Computed values

clean (110) surface of W, reaction B2H6 → H* + B2H5* (dissociative adsorption), 1.13 nm² supercell by r2SCAN+rVV10 (remark: other bonds change too) => difference in zero-point energy between the product and the separated reactants (product minus reactants) -0.11 eV
single Pb adatom on free-standing graphene with a divacancy whose reconstruction gives three five-membered and three seven-membered rings by HSE06+rVV10 on r2SCAN+rVV10 geometries (remark: not checked against measurements) => barrier to cross the sheet from its landing position 8.69 eV